| compound | symmetry | method | theoretical onset–gap separation (E_onset − E_gap) [eV] | absorption threshold for vertical transitions at α = 10 μm⁻¹ [eV] | optical absorption coefficient for vertical transitions at a wavelength of 589 nm [per μm] | theoretical maximum power conversion efficiency of a 0.5 μm thick solar cell from direct absorption [%] |
|---|---|---|---|---|---|---|
| ZnAlCrS4 | Imma | r²SCAN shifted to the HSE06 gap | 0.28 | 3.26 | 0.00 | 5.9 |